{"compound": "Sn3SiGe4", "space_group": "Cm", "system": "+1% biaxial strain in the (001) plane", "method": "MACE-MPA-0 (machine-learned potential)", "energy difference ΔE with respect to the unstrained lattice [meV/atom]": 1.370, "average in-plane normal stress (+ tensile, − compressive) [GPa]": 0.791}
{"compound": "HZO (HfZrO4)", "space_group": "I41/a, No. 88", "system": "+1.5% biaxial strain in the (001) plane", "method": "PBE", "energy difference ΔE with respect to the unstrained lattice [meV/atom]": 8.487, "average in-plane normal stress (+ tensile, − compressive) [GPa]": 7.760}
{"compound": "GeSnS2Se2", "system": "2D slab, -1.2% biaxial strain in its plane", "method": "PBEsol", "energy difference ΔE with respect to the unstrained lattice [meV/atom]": 3.670, "average in-plane stress σ2D (+ tensile, − compressive) [N/m]": -1.237}
{"compound": "SrZrPd2Bi2", "space_group": "R3m", "system": "+1% uniaxial strain along [1-100]", "method": "PET-OMAD-S (machine-learned potential)", "energy difference ΔE with respect to the unstrained lattice [meV/atom]": 0.714, "uniaxial normal stress (compression negative) [GPa]": 0.909}
{"compound": "CoAgAl", "space_group": "P3m1, No. 156", "system": "+2.4% biaxial strain in the (0001) plane", "method": "EAM (force field)", "energy difference ΔE with respect to the unstrained lattice [meV/atom]": 11.57, "average in-plane normal stress (+ tensile, − compressive) [GPa]": 4.904}
{"compound": "Ga4P3As", "space_group": "Amm2, No. 38", "system": "+2.25% uniaxial strain along [100]", "method": "r²SCAN", "energy difference ΔE with respect to the unstrained lattice [meV/atom]": 4.480, "uniaxial normal stress (compression negative) [GPa]": 3.022}
{"compound": "Pb2TeS", "space_group": "R-3m, No. 166", "system": "+2% uniaxial strain along [11-20]", "method": "MACE-MPA-0 (machine-learned potential)", "energy difference ΔE with respect to the unstrained lattice [meV/atom]": 1.697, "uniaxial normal stress (compression negative) [GPa]": 0.877}
{"compound": "Sn2P", "space_group": "I41/amd", "system": "+2.25% biaxial strain in the (001) plane, other dimensions held", "method": "PET-MAD-S 1.6 (machine-learned potential)", "energy difference ΔE with respect to the unstrained lattice [meV/atom]": 9.555, "average in-plane normal stress (+ tensile, − compressive) [GPa]": 2.754}
{"compound": "Tl2CdSnTe4", "space_group": "I-42m", "system": "-0.75% uniaxial strain along [110]", "method": "MACE-MPA-0 (machine-learned potential)", "energy difference ΔE with respect to the unstrained lattice [meV/atom]": 0.144, "uniaxial normal stress (compression negative) [GPa]": -0.173}
{"compound": "wurtzite GaN", "space_group": "P63mc", "system": "-1.2% biaxial strain in the (11-20) plane", "method": "GFN1-xTB (tight binding)", "energy difference ΔE with respect to the unstrained lattice [meV/atom]": 2.386, "average in-plane normal stress (+ tensile, − compressive) [GPa]": -2.487}
{"compound": "Sc3Ta3Cd2", "space_group": "P-4m2", "system": "+1% biaxial strain in the (100) plane", "method": "PET-OMat-S (machine-learned potential)", "energy difference ΔE with respect to the unstrained lattice [meV/atom]": 1.064, "average in-plane normal stress (+ tensile, − compressive) [GPa]": 0.841}
{"compound": "W3MoO12", "space_group": "I4mm, No. 107", "system": "-1% biaxial strain in the (001) plane", "method": "PET-OMAD-S (machine-learned potential)", "energy difference ΔE with respect to the unstrained lattice [meV/atom]": 3.608, "average in-plane normal stress (+ tensile, − compressive) [GPa]": -4.102}
{"compound": "K2NiF4-type Ba2RuO4", "space_group": "I4/mmm", "system": "+2% uniaxial strain along [100], other dimensions held", "method": "MACE-MPA-0 (machine-learned potential)", "energy difference ΔE with respect to the unstrained lattice [meV/atom]": 2.536, "uniaxial normal stress (compression negative) [GPa]": 2.488}
{"compound": "Si2CGe", "space_group": "P-4m2, No. 115", "system": "-1% biaxial strain in the (001) plane", "method": "PET-OMAD-S (machine-learned potential)", "energy difference ΔE with respect to the unstrained lattice [meV/atom]": 1.708, "average in-plane normal stress (+ tensile, − compressive) [GPa]": -1.770}
{"compound": "Hf4CoCu", "space_group": "C2/m", "system": "+1.5% uniaxial strain along [010], other dimensions held", "method": "MACE-MPA-0 (machine-learned potential)", "energy difference ΔE with respect to the unstrained lattice [meV/atom]": 2.557, "uniaxial normal stress (compression negative) [GPa]": 2.972}
{"compound": "GaAlN2", "space_group": "P3m1, No. 156", "system": "+2% uniaxial strain along [11-20], other dimensions held", "method": "PET-MAD-S 1.6 (machine-learned potential)", "energy difference ΔE with respect to the unstrained lattice [meV/atom]": 5.023, "uniaxial normal stress (compression negative) [GPa]": 7.166}